{"formula": "hexagonal BaGeSb2Zn", "sg": "P-6m2, #187", "xc": "PET-MAD-S 1.6 (machine-learned potential)", "volume [Å³/atom]": 33.0}
{"formula": "monoclinic ordered SnS0.25Te0.75", "sg": "Pm, #6", "xc": "GGA-PBE", "remark": "doubtful: it includes the strain energy of another functional's geometry", "formation energy [eV/atom]": -0.28}
{"formula": "monoclinic ordered Hf0.5Zr0.5O2", "sg": "Pc, #7", "xc": "GGA-PBEsol", "volume [Å³/atom]": 11.5}
{"formula": "CoNbSe4", "case": "sheet", "xc": "GGA-PBEsol", "net magnetic moment [μB/atom]": 0.07}